## Rb3PoF [Pm-3m]
DFT (LDA) results
second-order elastic constant C44: 13.07 GPa
isotropic Poisson ratio (VRH): 0.255
vL (polycrystal): 2.958 km s⁻¹
speed of sound (shear waves, polycrystal): 1.696 km s⁻¹
Debye temperature derived from elastic moduli: 178.6 K

## Al3NP2 [P3m1]
DFT-PBEsol results
second-order elastic constant C44: 41.88 GPa
isotropic Poisson ratio (VRH): 0.300
Vickers hardness (empirical model): 7.115 GPa
vL (polycrystal): 8.002 km s⁻¹
speed of sound (shear waves, polycrystal): 4.274 km s⁻¹
Debye temperature derived from elastic moduli: 554.6 K

## Sc6CSb [R-3]
MACE-MPA-0 (machine-learned potential) results
remark: doubtful
second-order elastic constant C44: 38.36 GPa
isotropic Poisson ratio (VRH): 0.275
vL (polycrystal): 5.393 km s⁻¹
speed of sound (shear waves, polycrystal): 3.004 km s⁻¹
Debye temperature derived from elastic moduli: 358.5 K

## ZrCo7 [Fm-3m], constrained to the ZrIr7 lattice
DFT (r2SCAN) results
second-order elastic constant C44: 52.70 GPa
largest single-site spin moment (m_max): 1.994 μB
isotropic Poisson ratio (VRH): 0.228
vL (polycrystal): 3.805 km s⁻¹
speed of sound (shear waves, polycrystal): 2.259 km s⁻¹
Debye temperature derived from elastic moduli: 302.9 K

## AgCuIn2S4 [I-42m]
PET-MAD-S 1.6 (machine-learned potential) results
second-order elastic constant C44: 26.02 GPa
isotropic Poisson ratio (VRH): 0.370
vL (polycrystal): 4.260 km s⁻¹
speed of sound (shear waves, polycrystal): 1.934 km s⁻¹
Debye temperature derived from elastic moduli: 228.9 K

## Ta7Pt [I4/mmm]
MACE-MPA-0 (machine-learned potential) results
second-order elastic constant C44: 76.86 GPa
isotropic Poisson ratio (VRH): 0.378
vL (polycrystal): 4.385 km s⁻¹
speed of sound (shear waves, polycrystal): 1.942 km s⁻¹
Debye temperature derived from elastic moduli: 250.0 K

## Sr2Pt3LiSb4 [P-4m2]
PET-OMat-S (machine-learned potential) results
second-order elastic constant C44: 11.31 GPa
isotropic Poisson ratio (VRH): 0.391
vL (polycrystal): 3.284 km s⁻¹
speed of sound (shear waves, polycrystal): 1.387 km s⁻¹
Debye temperature derived from elastic moduli: 161.9 K

## CoNi5Al [I4mm]
EAM (force field) results
remark: doubtful: it relaxed to a cell whose proportions differ from the given one's by over 8%
second-order elastic constant C44: 69.15 GPa
isotropic Poisson ratio (VRH): 0.293
vL (polycrystal): 4.976 km s⁻¹
speed of sound (shear waves, polycrystal): 2.690 km s⁻¹
Debye temperature derived from elastic moduli: 394.3 K

## BaSrIn2P2 [P-3m1]
DFT (LDA) results
second-order elastic constant C44: 40.45 GPa
isotropic Poisson ratio (VRH): 0.286
vL (polycrystal): 4.042 km s⁻¹
speed of sound (shear waves, polycrystal): 2.212 km s⁻¹
Debye temperature derived from elastic moduli: 242.8 K

## LaMnSbO6 [P312]
rVV10+U results
second-order elastic constant C44: 58.85 GPa
largest single-site spin moment (m_max): 2.924 μB
isotropic Poisson ratio (VRH): 0.316
vL (polycrystal): 6.139 km s⁻¹
speed of sound (shear waves, polycrystal): 3.183 km s⁻¹
Debye temperature derived from elastic moduli: 443.2 K

## NiAg3Al3 [R3m]
PET-OMat-S (machine-learned potential) results
second-order elastic constant C44: 28.40 GPa
isotropic Poisson ratio (VRH): 0.356
vL (polycrystal): 4.452 km s⁻¹
speed of sound (shear waves, polycrystal): 2.103 km s⁻¹
Debye temperature derived from elastic moduli: 279.9 K

## Sn7Ge4Pb [P3m1]
PET-OMat-S (machine-learned potential) results
second-order elastic constant C44: 19.43 GPa
isotropic Poisson ratio (VRH): 0.257
vL (polycrystal): 3.469 km s⁻¹
speed of sound (shear waves, polycrystal): 1.983 km s⁻¹
Debye temperature derived from elastic moduli: 204.9 K

## BeOsSi [I4mm]
SevenNet-l3i5+D3(BJ) (machine-learned potential) results
second-order elastic constant C44: 55.71 GPa
isotropic Poisson ratio (VRH): 0.379
vL (polycrystal): 5.884 km s⁻¹
speed of sound (shear waves, polycrystal): 2.602 km s⁻¹
Debye temperature derived from elastic moduli: 392.3 K

## In4BP2As3 [R3m]
PET-OMAD-S (machine-learned potential) results
second-order elastic constant C44: 24.63 GPa
isotropic Poisson ratio (VRH): 0.321
Vickers hardness (empirical model): 3.936 GPa
vL (polycrystal): 4.360 km s⁻¹
speed of sound (shear waves, polycrystal): 2.239 km s⁻¹
Debye temperature derived from elastic moduli: 258.2 K

## TlScF6 [R-3]
SevenNet-0 (machine-learned potential) results
second-order elastic constant C44: 43.26 GPa
isotropic Poisson ratio (VRH): 0.171
vL (polycrystal): 3.846 km s⁻¹
speed of sound (shear waves, polycrystal): 2.423 km s⁻¹
Debye temperature derived from elastic moduli: 301.5 K

## Hf4MoWPb2 [P4/mmm]
MACE-MPA-0 (machine-learned potential) results
remark: doubtful: it relaxed to a cell whose proportions differ from the given one's by over 8%
second-order elastic constant C44: 51.09 GPa
isotropic Poisson ratio (VRH): 0.338
vL (polycrystal): 3.390 km s⁻¹
speed of sound (shear waves, polycrystal): 1.678 km s⁻¹
Debye temperature derived from elastic moduli: 204.1 K

## HfZrAl2N4 [R3m]
PET-OMat-S (machine-learned potential) results
second-order elastic constant C44: 149.6 GPa
isotropic Poisson ratio (VRH): 0.247
vL (polycrystal): 7.444 km s⁻¹
speed of sound (shear waves, polycrystal): 4.316 km s⁻¹
Debye temperature derived from elastic moduli: 655.0 K

## Cd2Hg4S3Se3 [P3m1]
DFT (r2SCAN) results
second-order elastic constant C44: 12.16 GPa
isotropic Poisson ratio (VRH): 0.377
vL (polycrystal): 3.283 km s⁻¹
speed of sound (shear waves, polycrystal): 1.458 km s⁻¹
Debye temperature derived from elastic moduli: 162.0 K

## Al2SbAs [R-3m]
PET-OMat-S (machine-learned potential) results
second-order elastic constant C44: 25.90 GPa
isotropic Poisson ratio (VRH): 0.262
Vickers hardness (empirical model): 4.485 GPa
vL (polycrystal): 4.948 km s⁻¹
speed of sound (shear waves, polycrystal): 2.808 km s⁻¹
Debye temperature derived from elastic moduli: 307.5 K

## LiHfCoGe [F-43m]
DFT (r2SCAN) results
second-order elastic constant C44: 105.7 GPa
isotropic Poisson ratio (VRH): 0.252
vL (polycrystal): 5.247 km s⁻¹
speed of sound (shear waves, polycrystal): 3.020 km s⁻¹
Debye temperature derived from elastic moduli: 420.6 K

## Ir3GaB [R-3m]
MACE-MPA-0 (machine-learned potential) results
second-order elastic constant C44: 54.18 GPa
isotropic Poisson ratio (VRH): 0.327
vL (polycrystal): 4.525 km s⁻¹
speed of sound (shear waves, polycrystal): 2.295 km s⁻¹
Debye temperature derived from elastic moduli: 318.9 K

## Ta5WCo4 [P4/mmm]
EAM (force field) results
second-order elastic constant C44: 86.46 GPa
isotropic Poisson ratio (VRH): 0.380
vL (polycrystal): 3.961 km s⁻¹
speed of sound (shear waves, polycrystal): 1.745 km s⁻¹
Debye temperature derived from elastic moduli: 239.1 K

## InTi4NiSe8 [F-43m], constrained to the InCr4NiSe8 lattice
DFT-PBEsol results
second-order elastic constant C44: 33.17 GPa
largest single-site spin moment (m_max): 0.358 μB
isotropic Poisson ratio (VRH): 0.377
vL (polycrystal): 4.884 km s⁻¹
speed of sound (shear waves, polycrystal): 2.167 km s⁻¹
Debye temperature derived from elastic moduli: 267.4 K

## ScCuS2 [R-3m]
SevenNet-0 (machine-learned potential) results
second-order elastic constant C44: 2.36 GPa
isotropic Poisson ratio (VRH): 0.398

## TiSiSe [P4/nmm]
DFT-PBEsol results
second-order elastic constant C44: 95.75 GPa
isotropic Poisson ratio (VRH): 0.209
vL (polycrystal): 6.640 km s⁻¹
speed of sound (shear waves, polycrystal): 4.027 km s⁻¹
Debye temperature derived from elastic moduli: 528.6 K

## Li4MgP2 [R-3m]
MACE-MPA-0 (machine-learned potential) results
second-order elastic constant C44: 4.56 GPa
isotropic Poisson ratio (VRH): 0.314

## InAl4BAs6 [P3m1]
DFT-PBEsol results
second-order elastic constant C44: 33.90 GPa
isotropic Poisson ratio (VRH): 0.282
Vickers hardness (empirical model): 5.606 GPa
vL (polycrystal): 5.363 km s⁻¹
speed of sound (shear waves, polycrystal): 2.956 km s⁻¹
Debye temperature derived from elastic moduli: 348.7 K

## HgMg3S3Te [R3m]
PET-OMat-S (machine-learned potential) results
second-order elastic constant C44: 12.90 GPa
isotropic Poisson ratio (VRH): 0.358
vL (polycrystal): 4.079 km s⁻¹
speed of sound (shear waves, polycrystal): 1.916 km s⁻¹
Debye temperature derived from elastic moduli: 216.1 K

## Ti6In2N [P-3m1]
PET-OMat-S (machine-learned potential) results
remark: doubtful: the cell is unstable against strain in DFT
second-order elastic constant C44: 56.90 GPa
isotropic Poisson ratio (VRH): 0.285
vL (polycrystal): 5.674 km s⁻¹
speed of sound (shear waves, polycrystal): 3.110 km s⁻¹
Debye temperature derived from elastic moduli: 406.5 K

## CaLaAuCd [F-43m]
DFT-PBEsol results
second-order elastic constant C44: 25.41 GPa
isotropic Poisson ratio (VRH): 0.334
vL (polycrystal): 3.306 km s⁻¹
speed of sound (shear waves, polycrystal): 1.651 km s⁻¹
Debye temperature derived from elastic moduli: 186.4 K

## LaRuFeSi2 [I-4m2]
PET-OMat-S (machine-learned potential) results
second-order elastic constant C44: 73.30 GPa
isotropic Poisson ratio (VRH): 0.245
vL (polycrystal): 5.497 km s⁻¹
speed of sound (shear waves, polycrystal): 3.195 km s⁻¹
Debye temperature derived from elastic moduli: 409.2 K

## MnFe7 [I4/mmm]
PET-OMat-S (machine-learned potential) results
second-order elastic constant C44: 104.4 GPa
isotropic Poisson ratio (VRH): 0.265
vL (polycrystal): 5.601 km s⁻¹
speed of sound (shear waves, polycrystal): 3.169 km s⁻¹
Debye temperature derived from elastic moduli: 467.5 K